Computed values

Q: What does r2SCAN give for FeGeO in Amm2?
A: The oxygen 2p occupation number per atom is 5.0 and the centre of gravity of the occupied O 2p states with respect to the Fermi energy is -5.53 eV.

Task: estimate the r2SCAN result for Sc7Co2S2 in Imm2.
Answer: Sc–Co nearest-neighbor distance 2.51 angstrom and Sc–S nearest-neighbor distance 2.67 angstrom

Q: What does r2SCAN give for LaPtSn2 intermetallic in Cmcm, orthorhombic?
A: The E_f is -0.9 eV/atom.

Task: estimate the r2SCAN result for Sr2Pd6InSb (strontium palladium indium antimonide) in C2/m, monoclinic.
Answer: average imaginary part of the interband relative permittivity (800–2500 nm) 28

Task: estimate the r²SCAN+U result for Ag2CuMnF8 (silver copper manganese fluoride) in I-4m2, tetragonal.
Answer: site-projected magnetic moment of Cu 0.10 μB and site-projected magnetic moment of Mn 3.25 μB

Q: What does HSE06 give for Sr4MoO6 (strontium molybdenum oxide) in C2/c, monoclinic?
A: The max. abs. magnetic moment per Mo atom (within atomic spheres) is 1.05 μB.

Q: What does r2SCAN give for Ti5MnRh6 in P2/m?
A: The titanium 3d occupation number per atom is 2.7, the centre of gravity of the occupied Ti 3d states with respect to the Fermi energy is -2.78 eV, the manganese 3d occupation number per atom is 5.4, the centre of gravity of the occupied Mn 3d states with respect to the Fermi energy is -3.31 eV, the rhodium 4d occupation number per atom is 8.3 and the centre of gravity of the occupied Rh 4d states with respect to the Fermi energy is -3.44 eV.

Task: estimate the r²SCAN+rVV10 result for Ba2SiSe5 in Cm.
Answer: rigidity modulus 10.9 GPa, E 29.4 GPa, Poisson's ratio 0.35, density 4.78 g/cm3, modulus of hydrostatic compression 31.5 GPa and universal anisotropic index 2.6

Task: estimate the r2SCAN result for Sr3YPt8 intermetallic in R3m, rhombohedral.
Answer: Pt–Pt nearest-neighbor distance 2.70 angstrom, Sr–Pt nearest-neighbor distance 3.17 angstrom and Y–Pt nearest-neighbor distance 3.18 angstrom

Task: estimate the r2SCAN result for Sr5Ca2Sn3N2 (strontium calcium tin nitride) in Cmmm, orthorhombic.
Answer: avg. Bader vol. (Sr) 20.7 Å^3, avg. Bader vol. (Ca) 15.9 Å^3, avg. Bader vol. (Sn) 51.8 Å^3 and avg. Bader vol. (N) 20.9 Å^3

Task: estimate the r²SCAN+rVV10 result for BaZnTiSe4 in P4/nbm.
Answer: energy separation ΔE to the next valence band 0.00 eV

Q: What does r2SCAN give for Ba2Al2Sn5 in P4/mmm?
A: The Al–Al nearest-neighbor distance is 2.63 angstrom, the Al–Sn nearest-neighbor distance is 2.88 angstrom, the Ba–Sn nearest-neighbor distance is 3.49 angstrom and the Ba–Al nearest-neighbor distance is 3.73 angstrom.